DFT results

- amorphous SiCN:H with a hydrogen content of 21 at.% (simulation cell Si$_{46}$N$_{32}$C$_{26}$H$_{28}$), reaction Si-N + HF → Si-F + H-N of one molecule with one Si-N bond, one site chosen for a low-lying product: 1.79 Å bond, attacked Si with 1 H and 3 N neighbors, leaving N with 3 Si neighbors, angles to the bond 89° and 120°: r2SCAN+rVV10 (remark: barely checked against measurements; the glass is a bond-switching model; this glass's gap and easiest reactions may be those of defects; probably about 0.2 eV too low, to judge by coupled cluster on molecules; the highest of 2 saddles) transition-state energy (relative to the free gas and the empty glass) 0.14 eV, activation barrier (from the molecule's lowest state beside the bond) 0.80 eV
- the aqueous oxidation of the Si-Si bond of Si(SiH3)2F-SiH3 (a cluster model of silicon) by HO2⁻, 3 further explicit waters, etchant at 1 mol/L, multistep oxidation: ωB97M-V/C-PCM//B3LYP-D4 (remark: this method missed its lab check) Gibbs energy of the fourth transition state relative to the separated reactants (Si-O forms, Si-Si breaks, O-O breaks and H transfer, 25 °C) -8.8 kJ/mol, Gibbs energy of the product complex relative to the separated reactants (25 °C) -549.2 kJ/mol
- LaB$_{6}$ (lanthanum boride) (Pm$\bar{3}$m), cell and coordinates from the r²SCAN meta-GGA: HSE product ρλ of resistivity and mean free path (constant mean free path) 15.2 ×10⁻¹⁶ Ω m²
- amorphous phase of In-Ga-Zn-O with 2:1:1 cation stoichiometry, Ga atom (bonded to 4 O; to 5 O without the defect; 2.36 Å from the defect) at an O vacancy holding one H (charge +1; as H on metal; the missing O was bonded to 2 Ga and 1 Zn; nearest metals Ga at 1.9 Å, Zn at 1.9 Å, Ga at 2.4 Å, Ga at 2.4 Å and Ga at 3.4 Å): r²SCAN (remark: such values missed their lab check; a learned potential made the glass) quadrupole coupling C_Q of ⁷¹Ga 23.6 MHz, field-gradient asymmetry η 0.37
- alpha-quartz GeO2 (P3121), N on O's site, charge +1, spin 1, about C1 symmetry, nucleus: O with 2 Ge at 1.72 to 1.77 Å, 2.79 Å from the atom with the most spin: HSE (remark: a lower, rearranged state exists) isotropic ¹⁷O hyperfine coupling a -3.22 MHz, axial ¹⁷O hyperfine coupling b (A∥ = a + 2b) -4.11 MHz, quadrupole coupling eQVzz/h of ¹⁷O -7.51 MHz, field-gradient asymmetry η 0.46, net spin on the atom (in its Voronoi cell) 0.043 electrons, net s spin on the atom (in its PAW sphere) 0.001 electrons
- bare rutile TiO2(110), ordered monolayer of the phosphonic acid C12H27O3P (R-PO(OH)2 → RPO3H* + H*, R = dodecyl, H* on a surface anion), surface density 3.49 molecules per nm², 2 in each cell: rev-vdW-DF2 (remark: sensitive to the slab's thickness; protons moved, so the layer isn't quite the equation's product) number of gauche bonds in the tails 0 per cell, mean number of bonds to the surface 1.5 per molecule, mean bond length from the molecule's O to the surface's Ti 2.09 Å
- TaN(100) (cubic, clean, distorted), surface Ta atom (bonded to 5 N, and to C of the adsorbate; 0.5 Å below the adsorbate-free surface's top heavy atom) beside reacted CF4 (split into CF2 (on Ta) and 2 × F (on Ta)), at a coverage of 0.65/nm²: r2SCAN ΔSCF on r2SCAN+rVV10 geometries (remark: its lab check passed, but had no case like this; the thin slab distorts; the surface is metastable, as it has a lower form; the slab is probably too thin, so it may be 0.4 eV off; its calibration, in a metal, may not carry over; other products may be lower) core-level Ta 4f7/2 binding energy (from the Fermi level, calibrated to one measured line) 23.45 eV
- production of PF$_{3}$⁻ plus Ni(CO)$_{3}$ by dissociative attachment of a free electron to vapor-phase Ni(CO)$_{3}$(PF$_{3}$): PBE0-D3(BJ)//ωB97X-D3(BJ) (remark: not checked against measurements) thermochemical threshold energy at 0 K 1.35 eV
- SiBr3N(CH3)2 adsorbed on Si-terminated TiSi(210) (axes b < c < a): optB88-vdW//rev-vdW-DF2 (remark: the same calculation in rev-vdW-DF2 missed its lab check on binding energies) harmonic free energy of adsorption at 10 Pa (200 °C) 0.24 eV, harmonic free energy of adsorption at 10 Pa (300 °C) 0.52 eV, harmonic free energy of adsorption at 10 Pa (400 °C) 0.79 eV
- HF-covered Si(111):H (one H atop each top-layer Si atom, 1.7 adsorbed HF per nm²), 1.15 nm² slab cell: r2SCAN+rVV10 (remark: a rebuilt layer, which a real surface needn't reach) mean Bader charge before the modification (lifted surface Si bonded to 2 F of the added atoms) 0.67 e
- intermetallic BaZnPb (P6$_{3}$/mmc), cell and coordinates from the r²SCAN meta-GGA: r2SCAN+SOC + Boltzmann transport with a constant mean free path (remark: the same calculation in r2SCAN missed its lab check; a component's sign depends on the scattering that is assumed; so anisotropic that a polycrystal's value can lie far from the mean) ordinary weak-field Hall coefficient at 295 K (negative if electron-like) (field along a) -44.8 ×10⁻¹⁰ m³/C, ordinary weak-field Hall coefficient at 295 K (negative if electron-like) (field along c) -66.4 ×10⁻¹⁰ m³/C, ordinary weak-field Hall coefficient at 295 K (negative if electron-like) (averaged over directions) -52.0 ×10⁻¹⁰ m³/C
- short-circuited Hf(0001)/wurtzite Al$_{0.75}$Sc$_{0.25}$N(0001)/Hf(0001) capacitor, 8 cation monolayers, zigzag-chain minority-cation order, hcp Hf epitaxially strained to the film, single-domain state: r2SCAN+rVV10 (remark: this method missed its lab check; an interface reacted; includes any change in the interface's bonding) change in the electron barrier on polarization switching (pointing away from the electrode minus toward it) -0.80 eV, change in the electron barrier on polarization switching (pointing away from the electrode minus toward it, scaled to a thick film) -0.77 eV, effective screening length -0.029 Å
- adsorbate-free W (110) facet, surface W atom (bonded to H and 10 W, and to C of the adsorbate; level with the adsorbate-free surface's top heavy atom; one of 3 alike) beside reacted AlMe3 (split into CH3Al (on W) and 2 × CH3 (on W)), at a coverage of 0.88/nm²: RPBE ΔSCF on r2SCAN+rVV10 geometries (remark: its lab check passed, but had no case like this; other products may be lower) core-level W 4f7/2 binding energy (from the Fermi level, calibrated to one measured line) 31.23 eV, core-level W 4f7/2 binding-energy shift (relative to the substrate's own line) -0.16 eV
- boron-doped wurtzite AlN (16.7% of cation sites), (0001) film, -2% biaxial strain, one Al$_{40}$B$_{8}$N$_{48}$ SQS: DFT-LDA (remark: the same calculation in HSE06 missed its lab check) computed band gap (counting any defect levels) 4.64 eV
- GaAs(110) with one OH on each surface Ga atom and one H on each surface As atom, surface O atom (bonded to Ga, and to Hf of the adsorbate; level with the adsorbate-free surface's top heavy atom) beside the adsorbed product of the step O-H* + Hf(NMe2)4 → O-Hf(NMe2)3* + HNMe2, at a coverage of 0.74/nm²: PBEsol ΔSCF on r2SCAN+rVV10 geometries (remark: its lab check passed, but had no case like this; the surface is metastable, as it has a lower form; the product may have lower forms) core-level O 1s binding energy (from the vacuum level of the adsorbate-free surface, calibrated to one measured line) 534.44 eV
- uncovered Si$_{0.25}$Ge$_{0.75}$(001) growth surface with 2×1 surface symmetry, reaction SiH4(g) → SiH3* + H* (dissociative adsorption) at the two atoms of one dimer (bare Si and bare Si), in-plane supercell area 2.51 nm²: HSE06-D3(BJ)//r2SCAN+rVV10 (remark: not checked against measurements; one random arrangement of the alloy) adsorption energy before reaction (negative if bound) -0.41 eV, reaction energy (from the separated reactants to the product) -2.25 eV
- gaseous NiOF, name: fluorooxonickel: ωB97M-V//ωB97X-D3(BJ) Ni 3d share of the orbital emptied by vertical ionization 100 %, root-mean-square radius of the orbital emptied by vertical ionization 0.7 Å
- an extra F atom in amorphous WSi2, mean over cells, without zero-point energy: RPBE on rescaled r2SCAN geometries (remark: not checked against measurements; a cell of the glass isn't fully settled; a most stable site has a host atom moved to another place, and a lower one may have been missed; an unconverged hop may be higher; for H in metallic glasses such barriers are mostly above the measured ones; a learned potential made the glass) activation energy of diffusion 2.13 eV
- an adlayer of CH3C on Rh(111), 1.01 nm² cell: rev-vdW-DF2 work function (1.0 per nm²) 4.99 eV, mean Bader charge per adsorbate (1.0 per nm²) -0.18 e, work function (4.0 per nm²) 4.10 eV, mean Bader charge per adsorbate (4.0 per nm²) -0.22 e, work function (5.0 per nm²) 3.92 eV, mean Bader charge per adsorbate (5.0 per nm²) -0.22 e
- InGaZnO$_{4}$ (amorphous, 6.9 surface OH per nm²), surface Ga atom (bonded to 5 O; 4.4 Å below the adsorbate-free surface's top heavy atom) beside intact adsorbed TiCl4, at a coverage of 0.86/nm²: r2SCAN ΔSCF on r2SCAN+rVV10 geometries (remark: its lab check passed, but had no case like this; one small patch, and a learned potential made the glass; the surface is metastable, as it has a lower form; its calibration, in a metal, may not carry over; a bond of the surface opens) core-level Ga 2p3/2 binding energy (from the vacuum level of the adsorbate-free surface, calibrated to one measured line) 1122.11 eV
- intermetallic RhAl (Pm$\bar{3}$m), suspended (110)-oriented film, 1.05 nm in thickness,, slab of 5 atomic layers, ordered O adlayer (8 atoms/nm²) on the top surface: r²SCAN height of O above the film's highest atom 0.87 Å, shortest distance from adsorbed O to Al 1.77 Å, shortest distance from adsorbed O to Rh 2.21 Å
- BBB adsorbed on the Mo (110) facet: rev-vdW-DF2 shortest bond from adsorbate B to surface Mo 2.13 Å, longest B-B bond length within the adsorbate 1.71 Å
- isolated neutral N–Pd diatomic system, lowest-lying state found, central collision (b = 0), energy in the centre-of-mass frame: scalar-relativistic r2SCAN (remark: not checked against measurements) distance of closest approach (at 1 eV) 1.391 Å, distance of closest approach (at 3 eV) 1.330 Å, distance of closest approach (at 10 eV) 1.201 Å, distance of closest approach (at 30 eV) 1.031 Å, distance of closest approach (at 100 eV) 0.817 Å, distance of closest approach (at 300 eV) 0.631 Å
- rutile-type TiO$_{2}$ with 2 substitutional Sc on the Ti sublattice and 1 vacancy on the O sublattice per 8-formula-unit cell, lowest-energy config. found, (110) film strained to match MoO$_{2}$, s.g. Cm: GGA-PBEsol (remark: not checked against measurements; for one orientation of the dopants) strain energy relative to the stress-free cell 241.2 meV per formula unit, mean in-plane stress (positive if tensile) -2.8 GPa, strain imposed on the film's plane through the basal lattice constant (positive if tensile) 4.28 %, strain imposed on the film's plane through lattice constant c (positive if tensile) -8.86 %
- decomposition of adsorbed CHCHO to adsorbed HCO and adsorbed CH on the Cu(111) surface: harmonic transition-state theory on optB88-vdW//rev-vdW-DF2 (remark: the same calculation in rev-vdW-DF2 missed its lab check on barriers) log10 of the forward rate constant in s⁻¹ (200 °C) -6.6, log10 of the forward rate constant in s⁻¹ (300 °C) -3.2, log10 of the forward rate constant in s⁻¹ (400 °C) -0.8, log10 of the backward rate constant in s⁻¹ (300 °C, per site at unit coverages) 11.2
- bixbyite In$_{2}$O$_{3}$ (Ia$\bar{3}$), $\mathrm{Mn_{In}}$ center, charge state 0, S = 2, In site with 6 O neighbors at 2.19 Å on average, approximate C2 symmetry: r2SCAN on HSE06 geometries net spin on all the In atoms 0.04 electrons, net spin on all the Mn atoms 3.82 electrons, net spin on all the O atoms 0.14 electrons
- wurtzite ZnO, (0001) film at +1% biaxial strain: r2SCAN+rVV10 (remark: not checked against measurements) static permittivity perpendicular to c (at fixed strain) 8.90, static permittivity along c (at fixed strain) 9.77
- gas-phase reaction Al(EtCp)Cl2 → Al(CH3)Cl2 + cyclo[C(CH2)CHCHCHCH]: transition-state theory on r2SCAN-D4//PBE0-D3(BJ) with Lindemann falloff (remark: the same calculation in ωB97M-V missed its lab check on main-group rates; a bond opens before this saddle, over an unknown barrier) log10 of an upper bound on the rate constant in s⁻¹ (300 °C, in 100 Pa of N2) -3.8
- gas-phase dissociation HfCp(OMe)3 → Hf(OMe)3 + Cp: ωB97M-V//ωB97X-D3(BJ) (remark: not checked against measurements) bond dissociation energy at 0 K 4.22 eV
- aqueous Si(OH)F$_{2}$-OSiH$_{3}$ + HF$_{2}$⁻ reaction (Si–O cleavage, SiO$_{2}$ cluster model), 2 added explicit waters, c(etchant) = 1 mol/L, associative path instead of the lowest path located: PBE0-D3(BJ)/SMD//B3LYP-D4 (remark: this method missed its lab check) Gibbs energy barrier at 25 °C (largest rise from the reactants or any minimum reached first) 44.1 kJ/mol
- hexagonal GaN, $\mathrm{Zn_{Ga}}$ center, charge-state-specific ground-state geometry: HSE (remark: not checked against measurements) relaxation volume (charge -1, Fermi level at the valence band top) 2.0 Å³, relaxation volume (charge -1, Fermi level at the conduction band bottom) -4.1 Å³, slope of the formation energy with tensile biaxial strain in the (001) plane (charge -1, Fermi level at the valence band top) -14 meV/%, slope of the formation energy with tensile strain under uniaxial stress along [100] (charge -1, Fermi level at the valence band top) -5 meV/%
- the aqueous cleavage of the Si-H bond of Si(SiH3)3-H (a cluster model of silicon) by OH⁻ with N(CH3)4⁺, 3 further explicit waters, etchant at 1 mol/L, its parts already together, associative path: LC-ωPBE-D3(BJ)/SMD//B3LYP-D4 (remark: this method missed its lab check) Gibbs energy of the reactant complex relative to the separated reactants (25 °C) 24.0 kJ/mol, Gibbs energy of the first transition state relative to the separated reactants (Si-O forms, 25 °C) 55.2 kJ/mol, Gibbs energy of the first intermediate relative to the separated reactants (adduct, 25 °C) 39.7 kJ/mol, Gibbs energy of the second intermediate relative to the separated reactants (with the bond broken and a new group on the center, 25 °C) 78.1 kJ/mol, Gibbs energy of the third transition state relative to the separated reactants (2 H transfers, 25 °C) 80.4 kJ/mol, Gibbs energy of the product complex relative to the separated reactants (25 °C) -53.0 kJ/mol